## Ca2SCl2 (P-3m1)
r2SCAN+rVV10 results
formation energy per atom: -2.7 eV per atom

## CsMgPdF5 (Imma)
r2SCAN+rVV10 results
formation energy per atom: -2.8 eV per atom

## BCl₂GaH₄ (P2₁/m, #11)
PBE+D3 results
formation energy per atom: -0.4 eV per atom

## CsHgI2Br (P4/mbm), no spin
r2SCAN+rVV10 results
formation energy per atom: -1.0 eV per atom

## MgHfSn (P63/mmc)
r2SCAN results
formation energy per atom: -0.1 eV per atom

## CaLaNiSi₂ (C2/m, #12)
r2SCAN results
formation energy per atom: -0.6 eV per atom

## Ti3PdPt2Sn3 (Imm2)
r2SCAN results
formation energy per atom: -0.8 eV per atom

## calcium hydride iodide (P4/nmm, #129)
r2SCAN results
formation energy per atom: -1.3 eV per atom

## lithium magnesium orthosilicate (I-42m, #121)
r2SCAN results
formation energy per atom: -2.8 eV per atom

## MoSn2 (I4/mcm)
r2SCAN results
formation energy per atom: 0.1 eV per atom

## F₆MnTc (P2/c, #13)
r2SCAN results
formation energy per atom: -2.6 eV per atom

## lanthanum dodecaboride (Fm-3m, #225)
PBE results
formation energy per atom: -0.2 eV per atom

## CaF₁₁NaZr₂ (C2/m, #12)
r2SCAN results
formation energy per atom: -4.0 eV per atom

## FeMg₂NiO₄ (Imma, #74)
r2SCAN+U results
formation energy per atom: -2.2 eV per atom

## F₃H₂Na (Cmcm, #63)
PBE results
formation energy per atom: -2.0 eV per atom
expt.: F3H2Na (phase not stated): formation enthalpy -295.2 kcal/mol (single crystal, 298 K)

## Ta8Os3B6 (Cmmm)
PBE results
formation energy per atom: -0.6 eV per atom